First-principles data

According to DD-PBE0 on HSE06 geometries, Zr$_{Hf}$-Ti$_{Hf}$ in monoclinic HfO$_2$ (charge +1, spin 1/2, about C1 symmetry, nucleus: O with 3 Hf at 2.03 to 2.19 Å, 2.76 Å from the atom with the most spin) has a ¹⁷O isotropic hyperfine coupling constant of -7.09 MHz, an anisotropic ¹⁷O hyperfine coupling constant b (A∥ = a + 2b) of -7.46 MHz and a spin density integrated over the atom's Voronoi cell of 0.042 electrons.
At the PBEsol on HSE06 geometries level, Pt$_{i}$ in α-Al$_2$O$_3$ (R-3c, #167) (charge -1, spin 1/2, about C1 symmetry, nucleus: O with 3 Al at 1.77 to 1.95 Å, 2.68 Å from the atom with the most spin) (remark: this charge is never the stable one) shows a ¹⁷O isotropic hyperfine coupling constant of -31.4 MHz, an anisotropic ¹⁷O hyperfine coupling constant b (A∥ = a + 2b) of -2.47 MHz, a ¹⁷O C$_Q$ of 1.64 MHz and a spin density integrated over the atom's Voronoi cell of 0.018 electrons.
According to PBEsol on HSE06 geometries, W$_{Hf}$-Mg$_{Hf}$ in ZrHfO$_4$ (Pc, #7) (polar orthorhombic phase, Hf and Zr in alternate (001) planes, charge -1, spin 1/2, about C1 symmetry, nucleus: O with 1 W at 1.95 Å, 1 Zr at 2.21 Å and 1 Hf at 2.24 Å, 1.95 Å from the atom with the most spin) has a ¹⁷O isotropic hyperfine coupling constant of 2.09 MHz, an anisotropic ¹⁷O hyperfine coupling constant b (A∥ = a + 2b) of -8.37 MHz, a ¹⁷O C$_Q$ of 3.34 MHz and a spin density integrated over the atom's Voronoi cell of 0.064 electrons.
According to PBEsol on HSE06 geometries, Nb$_{Zr}$-La$_{Zr}$ in monoclinic ZrO$_2$ (charge -1, spin 1/2, about C1 symmetry, nucleus: O with 1 Nb at 1.98 Å, 1 Zr at 2.01 Å and 1 La at 2.27 Å, 1.98 Å from the atom with the most spin) has a ¹⁷O isotropic hyperfine coupling constant of 1.59 MHz, an anisotropic ¹⁷O hyperfine coupling constant b (A∥ = a + 2b) of -1.50 MHz, a ¹⁷O C$_Q$ of 2.04 MHz and a spin density integrated over the atom's Voronoi cell of 0.012 electrons.